{"formula": "neutral complex [PtCl₄(H₂O)₂] in water", "case": "octahedral, singlet", "xc": "ωB97M-V/SMD//B3LYP-D4 with no outer waters", "IAO partial charge of Pt [e]": 1.31, "IAO charge per coordinated Cl (avg.) [e]": -0.44, "IAO charge per coordinated H2O (avg.) [e]": 0.22, "IAO charge on the most positive H [e]": 0.452}
{"formula": "neutral complex [PtCl₂(H₂O)₂] in water", "case": "square planar, singlet", "xc": "ωB97M-V/SMD//B3LYP-D4 with no outer waters", "IAO partial charge of Pt [e]": 0.71, "IAO charge per coordinated Cl (avg.) [e]": -0.55, "IAO charge per coordinated H2O (avg.) [e]": 0.19, "IAO charge on the most positive H [e]": 0.450}
{"formula": "[Pt(C₃H₄N₂)(H₂O)₃]2+ in water", "case": "square planar, singlet, ligand bound by 1 ring N, protonated at ring N; ligand, in any protonation state: pyrazole", "xc": "ωB97M-V/SMD//B3LYP-D4 with no outer waters", "IAO partial charge of Pt [e]": 0.93, "intrinsic atomic orbital charge on the pyrazole ligand [e]": 0.34, "IAO charge per coordinated H2O (avg.) [e]": 0.24, "IAO charge on the most positive H [e]": 0.461}
{"formula": "[Pt(NH₃)₄]2+ in water", "case": "square planar, singlet", "xc": "ωB97M-V/SMD//B3LYP-D4 with no outer waters", "IAO partial charge of Pt [e]": 0.76, "⟨q_IAO(NH3)⟩ per ligand [e]": 0.31, "IAO charge on the most positive H [e]": 0.354}
{"formula": "aqueous [Pt(C2H7NO)(H2O)2]²⁺", "case": "square planar, singlet, ligand bound by 1 alcohol OH and 1 amine N, protonated at coordinated alcohol O; ligand, in any protonation state: ethanolamine", "xc": "ωB97M-V/SMD//B3LYP-D4 with no outer waters", "IAO partial charge of Pt [e]": 0.89, "intrinsic atomic orbital charge on the ethanolamine ligand [e]": 0.64, "IAO charge per coordinated H2O (avg.) [e]": 0.23, "IAO charge on the most positive H [e]": 0.458}
{"formula": "[PtCl₄]²⁻(aq)", "case": "square planar, singlet", "xc": "ωB97M-V/SMD//B3LYP-D4 with no outer waters", "IAO partial charge of Pt [e]": 0.53, "IAO charge per coordinated Cl (avg.) [e]": -0.63}
{"formula": "aqueous [PtCl3(H2O)]⁻", "case": "square planar, singlet", "xc": "ωB97M-V/SMD//B3LYP-D4 with no outer waters", "IAO partial charge of Pt [e]": 0.62, "IAO charge per coordinated Cl (avg.) [e]": -0.60, "intrinsic atomic orbital (IAO) charge of the aqua ligand [e]": 0.18, "IAO charge on the most positive H [e]": 0.440}
{"formula": "aqueous [Pt(NH3)3(H2O)]²⁺", "case": "square planar, singlet", "xc": "ωB97M-V/SMD//B3LYP-D4 with no outer waters", "IAO partial charge of Pt [e]": 0.81, "⟨q_IAO(NH3)⟩ per ligand [e]": 0.33, "intrinsic atomic orbital (IAO) charge of the aqua ligand [e]": 0.22, "IAO charge on the most positive H [e]": 0.452}